Q: What does PBEsol give for Mn3 on S-deficient monolayer MoS₂ (freestanding, one S vacancy per 16 top S sites) (prior to any reaction with the substrate) (remark: the same calculation in r2SCAN+rVV10 missed its lab check; rests on an intact structure that is metastable against reacting with the surface; the flat form isn't level)?
A: The energy of the non-flat (heaped or upright) geometry referenced to the flat-lying geometry is 0.58 eV.

Q: What does rev-vdW-DF2 give for 5-atom Sb nanocluster on adsorbate-free beta-Si₃N₄(0001) (prior to any reaction with the substrate) (remark: the same calculation in r2SCAN+rVV10 missed its lab check; the surface is metastable, as it has a lower form)?
A: The energy of the non-flat (heaped or upright) geometry referenced to the flat-lying geometry is 0.82 eV.

Task: estimate the PBEsol result for a 5-atom Zn cluster on Si(100)-(2×1), with one H on each dimer atom (unreacted with the surface) (remark: the same calculation in r2SCAN+rVV10 missed its lab check).
Answer: energy of the non-flat (heaped or upright) geometry referenced to the flat-lying geometry 0.29 eV

Task: estimate the r²SCAN+rVV10 result for a 3-atom Sb nanocluster on a bare rutile TiO₂(110) support (prior to any reaction with the substrate) (remark: this method missed its lab check; depends on the slab's thickness).
Answer: energy of the non-flat (heaped or upright) geometry referenced to the flat-lying geometry 1.12 eV